With r2SCAN+rVV10, we obtain for the band of the Hf-O stretch of OH bonded to Hf (mixed with the Ti-O stretch of O bonded to C, Hf and Ti; Hf-O stretch of O bonded to Hf and Ti; 2 modes per cell) at the reacting site after the step Hf-O-H* + Ti(OMe)4 → Hf-O-Ti(OMe)3* + MeOH (earlier: HfCl4 binds at O-H and loses Cl as HCl, then H2O replaces the grafted group's Cl with OH, releasing HCl (three times)) on OH-terminated α-cristobalite SiO2(101) with 4.9 single Si-OH groups per nm² (1.6 nm² supercell) (remark: the product may have lower forms) a mean length of the stretching bonds of 2.046 Å and a Cartesian force constant between the bond's two atoms (along the bond) of 11.9 eV/Å². Calculations on the band of the Si-N stretch of NH2 bonded to Si (2 modes per cell) at the reacting site after the step N-H* + Mo(NtBu)2(NMe2)2 → N-Mo(NtBu)2(NMe2)* + HNMe2 on (0001) face of beta-Si3N4 carrying 6.0 NH2 sites and 6.0 NH sites per nm² (1.5 nm² supercell) with rev-vdW-DF2 (remark: the product may have lower forms) yield a mean length of the stretching bonds of 1.735 Å.